Calculated properties

## SnGeAs4Se8, nanosheet
HSE06 results
remark: doubtful: the step to a band edge, which was taken from another method's bands, may not hold here
theoretical band gap: 0.45 eV

## GaAg2LuO4 (P1, No. 1)
PBEsol0 results
theoretical band gap: 3.21 eV

## Ga2BP3 (Imm2, No. 44), +3% biaxial strain in the (001) plane, other dimensions held
HSE06@PBE results
theoretical band gap: 1.49 eV

## TiTaRu2 (P4/mmm), +0.5% biaxial strain in the (001) plane
r²SCAN results
theoretical band gap: 0.00 eV

## Ge2SiC (P-6m2, No. 187), at 0.5 GPa
r2SCAN+D3(BJ) results
theoretical band gap: 0.00 eV

## TiZrHf2S8 (P2/m, No. 10), +3% uniaxial strain along [010]
GW (G0W0 from PBE) results
theoretical band gap: 1.18 eV

## vanadyl phosphate (VPO5) (C2/m, No. 12)
HSE06 results
theoretical band gap: 3.28 eV

## Li2TaO2 (P-3m1)
SCAN results
theoretical band gap: 0.00 eV

## SnHfCl8 (P2, No. 3)
HSE06 results
theoretical band gap: 3.73 eV

## Ni3CoSi4 (R3, No. 146), on the lattice of PtNi3Si4
PBE results
theoretical band gap: 0.00 eV

## ZnHgS2 (P3m1, No. 156), +3% uniaxial strain along [11-20]
r²SCAN results
theoretical band gap: 0.82 eV

## ZrBrCl (P4/nmm, No. 129), on the lattice of TiBrCl
PBEsol results
theoretical band gap: 0.00 eV